## amorphous SiO2 with 4.1 Si-CH3 per nm², C atom (in a molecule with no bond to the surface; bonded to 2 H and 2 C) of intact adsorbed (3-aminopropyl)triethoxysilane, coverage 0.69 per nm²
PBEsol ΔSCF on r2SCAN+rVV10 geometries results
remark: not checked against measurements; one small patch, and a learned potential made the glass
core-level C 1s binding-energy shift (relative to C bonded to 2 H and 2 C in gaseous APTES): -1.01 eV

## clean α-Al2O3(0001), C atom (in CH3; bonded to 3 H, and to Al of the surface; one of 2 alike) of reacted InMe3 (split into CH3In (on O) and 2 × CH3 (on Al)), surface concentration Γ = 0.73 nm⁻²
PBEsol ΔSCF on r2SCAN+rVV10 geometries results
remark: not checked against measurements; other products may be lower
core-level C 1s binding-energy shift (relative to C bonded to 3 H and In in gaseous InMe3): -1.07 eV

## bare Mo(110) slab, C atom (bonded to 3 H and Al, and to Mo of the surface; one of 3 alike) of intact adsorbed AlMe3, surface concentration Γ = 0.89 nm⁻²
PBEsol ΔSCF on r2SCAN+rVV10 geometries results
remark: not checked against measurements; at best metastable, as a reacted form is lower
core-level C 1s binding-energy shift (relative to C bonded to 3 H and Al in gaseous AlMe3, after adding the adsorbate-free surface's work function): -1.27 eV

## bare W(110) slab, C atom (in C4H9S; bonded to 2 H and 2 C; one of 2 alike) of reacted BuSH (split into C4H9S (on W) and H (on W)), surface concentration Γ = 0.88 nm⁻²
PBEsol ΔSCF on r2SCAN+rVV10 geometries results
remark: not checked against measurements; other products may be lower
core-level C 1s binding-energy shift (relative to C bonded to 2 H and 2 C in gaseous BuSH, 1.52 and 1.53 Å from its heavy neighbours, after adding the adsorbate-free surface's work function): -1.07 eV

## bare (-111) surface of monoclinic HfO2, C atom (in C2H6N; bonded to 3 H and N; C-N 1.48 Å) of the adsorbed product of the step SiMe3(NMe2) → SiMe3* + NMe2*, surface concentration Γ = 0.76 nm⁻²
HSE06 ΔSCF on r2SCAN+rVV10 geometries results
remark: not checked against measurements; the product may have lower forms
core-level C 1s binding-energy shift (relative to C bonded to 3 H and N in gaseous SiMe3(NMe2)): -0.42 eV

## O-precovered Ru(0001) (0.25 ML, hcp sites, 2×2), C atom (bonded to 2 H and O, and to Ru of the surface) of intact adsorbed HCHO, surface concentration Γ = 0.99 nm⁻²
PBEsol ΔSCF on r2SCAN+rVV10 geometries results
remark: not checked against measurements
core-level C 1s binding-energy shift (relative to C bonded to 2 H and O in gaseous HCHO, after adding the adsorbate-free surface's work function): -5.13 eV